Co(0001) (clean surface), surface Co atom (bonded to 9 Co, and to C of the adsorbate; level with the adsorbate-free surface's top heavy atom) beside intact adsorbed RuCp2, at a coverage of 1.19/nm²
functional: r²SCAN on r²SCAN+rVV10 geometries
remark: partly dissociated, with a bond stretched by over 18%; at best metastable, as a reacted form is lower
Bader atomic charge q(Co) in the electronic ground state: 0.09 e
Co Bader charge (core-hole state, incl. hole charge): -0.02 e
Co local magnetic moment (spin part, ground state): 1.83 μ_B
local spin moment of Co in the presence of the core hole: 0.46 μ_B